Calculated properties

r2SCAN+rVV10 gives the reaction O-SiH(NMe2)2* + tBuOH → O-SiH(NMe2)(OtBu)* + HNMe2 (co-reactant's ligand exchange; following O-H* + SiH(NMe2)3 → O-SiH(NMe2)2* + HNMe2; the grafted Si is bonded to one O of the surface) on hydroxylated α-cristobalite SiO2(101) (single silanols, 4.9 OH/nm²) (1.63 nm² cell) a vibrational zero-point contribution to the energy barrier from the adsorbed state of 0.05 eV, a zero-point energy of the transition state relative to that of the isolated reactants of 0.04 eV, a zero-point energy correction to the adsorption energy before reaction of -0.01 eV and a vibrational zero-point energy of the separated products relative to the separated reactants of -0.05 eV. r2SCAN+rVV10 gives the ligand transfer F* + SOCl2 → Cl* + SOFCl, which hands Cl to a top Al atom (originally bonded to 6 F) on α-AlF3(01-12) at the hexacoordinated surface site (1.92 nm² cell) (remark: the saddle may be that of another motion) a difference in zero-point energy between the transition state and the adsorbed state (TS minus adsorbed) of -0.02 eV and a zero-point correction to the apparent activation barrier, measured from the separated reactants of 0.03 eV. r2SCAN+rVV10 gives the ligand transfer F* + Si(CH3)4 → CH3* + SiF(CH3)3, which hands CH3 to a top Sn atom (originally bonded to 5 O and 1 F) on fluorinated rutile SnO2(110), with 9.3 F per nm² (1.29 nm² cell) (remark: sensitive to the slab's thickness) a difference in zero-point energy between the transition state and the adsorbed state (TS minus adsorbed) of 0.02 eV, a zero-point correction to the apparent activation barrier, measured from the separated reactants of 0.00 eV and a zero-point correction to the adsorption energy before reaction of -0.02 eV. r2SCAN+rVV10 gives the etch step *TaF3 + *F → TaF4(g) (the Ta is an adatom, and takes F from the terrace) on Ta(110) whose terrace holds 0.8 F atoms per nm² (1.23 nm² cell) (remark: its electronic state is in doubt) a ZPVE correction to the reaction barrier of -0.01 eV. r2SCAN+rVV10 predicts that the etch step PF3(g) → F (on 1 Si) + PF2 (on 1 Si), with the surface's Si-Si and Si-Si parted, and Si-Si formed (PF3 breaking its P-F bond) on unpassivated Si(111)-2×2 with adatoms and rest atoms (1.54 nm² cell) has a difference in zero-point energy between the transition state and the adsorbed state (TS minus adsorbed) of -0.02 eV, a zero-point correction to the apparent activation barrier, measured from the separated reactants of -0.01 eV, a zero-point correction to the adsorption energy before reaction of 0.01 eV and a change in zero-point energy from the separated reactants to the product of 0.02 eV. r2SCAN+rVV10 predicts that the etch step (*N)SnF3 + HF(g) + H2O(g) → *NH + H2O(g) + SnF4(g) (HF breaking the last Sn-N back bond, with H2O as the proton's relay; once the site has reacted with 2 HF; Sn in place of the reacting Si atom; the site also has a dative bond to *NH; the site also has a dative bond to *NH2) on β-Si3N4(0001) with 6.0 NH2 and 6.0 NH per nm² (1.50 nm² cell) (remark: a proton is already shared or passed in the adsorbed state; the saddle covers only part of the step) has a zero-point energy term ΔZPE in the reaction barrier from the adsorbed state of 0.05 eV. r2SCAN+rVV10 gives the reaction Si3H8(g) → Si3H7* + H* (dissociative adsorption) at neighbouring atoms of two dimers in one row (bare Ge and bare Ge) on bare germanium (001) wafer surface, 2×1 reconstructed (2.56 nm² cell) a ZPE shift of the forward reaction barrier, from the adsorbed state of -0.08 eV, a ΔZPE of the transition state relative to the separated reactants of -0.05 eV, a zero-point energy correction to the adsorption energy before reaction of 0.02 eV and a zero-point correction to ΔE_rxn, from the separated reactants to the product of 0.02 eV. r2SCAN+rVV10 predicts that the ligand transfer F* + Hacac → acac* + HF, which hands acac to a top Ba atom (originally bonded to 7 F) on (111)-oriented BaF2 surface (1.48 nm² cell) has a difference in zero-point energy between the transition state and the adsorbed state (TS minus adsorbed) of -0.06 eV, a zero-point correction to the apparent activation barrier, measured from the separated reactants of -0.01 eV, a zero-point correction to the adsorption energy before reaction of 0.05 eV and a difference in zero-point vibrational energy between the separated products and the separated reactants of -0.06 eV. r2SCAN+rVV10 predicts that the reaction NH3 → NH2* + H* (dissociative adsorption) on clean Al(111) (1.10 nm² cell) has a ZPE shift of the forward reaction barrier, from the adsorbed state of -0.26 eV, a ΔZPE of the transition state relative to the separated reactants of -0.16 eV, a zero-point energy correction to the adsorption energy before reaction of 0.10 eV and a zero-point correction to ΔE_rxn, from the separated reactants to the product of -0.13 eV. r2SCAN+rVV10 gives the etch step *Ru + *Cl → RuCl(g) (the Ru is an adatom, and takes Cl from the terrace) on RuAl(110) at a terrace Cl density of 1.0 per nm² (1.00 nm² cell) (remark: r2SCAN+rVV10's magnetism here may be an artefact) a ZPVE correction to the reaction barrier of -0.01 eV. r2SCAN+rVV10 gives the reaction Ga(C2H5)2* → GaC2H5* + H* + C2H4(g) (β-hydride elimination; the group's β H atom goes to a surface Al atom that is three or more bonds from its site) at two bonded surface atoms (Al-H and As-Ga(C2H5)2) on otherwise clean (110)-oriented AlAs surface (1.36 nm² cell) a ZPE correction to E_a of -0.16 eV and a ZPE correction to the reaction energy, with separated products as the final state of -0.19 eV. r2SCAN+rVV10 predicts that the etch step CH3Cl(g) → CH3 (on 1 As) + Cl (on 1 Ga) (CH3Cl breaking its C-Cl bond) on uncovered GaAs (110) crystal face (1.35 nm² cell) has a zero-point energy term ΔZPE in the reaction barrier from the adsorbed state of -0.02 eV, a ZPE(TS) − ZPE(separated reactants) of 0.00 eV, a ZPE correction to the reactant adsorption energy of 0.02 eV and a zero-point vibrational energy (ZPVE) contribution to the reaction energy from isolated reactants to product of 0.00 eV. r2SCAN+rVV10 predicts that the etch step O2(g) → 2 O (each on 2 C) (O2 breaking its O-O bond) on free sheet of graphene (1.30 nm² cell) has a difference in zero-point energy between the transition state and the adsorbed state (TS minus adsorbed) of 0.00 eV, a zero-point correction to the apparent activation barrier, measured from the separated reactants of 0.01 eV, a zero-point correction to the adsorption energy before reaction of 0.01 eV and a change in zero-point energy from the separated reactants to the product of 0.07 eV. r2SCAN+rVV10 gives the reaction O-InMe2* + OH → O-InMe(OH)* + Me (ligand's substitution by a radical; following O-H* + InMe3 → O-InMe2* + CH4; the grafted In is bonded to one O and one OH of the surface) on OH-covered bixbyite In2O3(111), bridging OH site density 3.4 per nm² (1.78 nm² cell) (remark: the surface has already gained unpaired spins) a ZPE shift of the forward reaction barrier, from the adsorbed state of 0.00 eV and a zero-point energy correction to the adsorption energy before reaction of 0.05 eV. r2SCAN+rVV10 gives the reaction Ga(C2H5)3(g) → Ga(C2H5)2* + C2H5* (dissociative adsorption; Ga(C2H5)2 goes to the As atom and C2H5 to the In atom) at two bonded surface atoms (bare In and bare As) on adsorbate-free InAs(110) (1.57 nm² cell) a ZPE shift of the forward reaction barrier, from the adsorbed state of 0.01 eV, a ΔZPE of the transition state relative to the separated reactants of 0.01 eV, a zero-point energy correction to the adsorption energy before reaction of 0.00 eV and a zero-point correction to ΔE_rxn, from the separated reactants to the product of 0.01 eV. r2SCAN+rVV10 predicts that the ligand transfer Cl* + Zn(C2H5)2 → C2H5* + ZnCl(C2H5), which hands C2H5 to a top Pd atom (originally bonded to 4 Cl) on α-PdCl2 (110) (1.55 nm² cell) has a difference in zero-point energy between the transition state and the adsorbed state (TS minus adsorbed) of -0.02 eV, a zero-point correction to the apparent activation barrier, measured from the separated reactants of -0.03 eV, a zero-point correction to the adsorption energy before reaction of 0 eV and a difference in zero-point vibrational energy between the separated products and the separated reactants of -0.04 eV. r2SCAN+rVV10 gives the etch step *GaCl2 + Cl2(g) → *GaCl2-Cl + Cl (on 1 P), where Cl is shared with Ga (Cl2 splitting its Cl-Cl bond; once the site has reacted with 2 Cl2) on bare GaP(110) (1.25 nm² cell) (remark: the molecule first splits at other atoms; the saddle covers only a later part of the step) a zero-point correction to the activation barrier (from the start of the path) of -0.01 eV and a ZPE(TS) − ZPE(separated reactants) of 0.01 eV.